Computed values

Formula, Case, Theory, Remark, Reaction energy with each species adsorbed separately [eV]
*CH3NH2 → *CH3NH + *H over Ru(0001), -, optB88-vdW//rev-vdW-DF2, not checked against measurements, -0.12
reaction MoO2(acac)2* → MoO(acac)2* + O* on Mo(321), acac: acetylacetonate, r2SCAN+rVV10//rev-vdW-DF2, this method puts whole depositions too far uphill, -2.02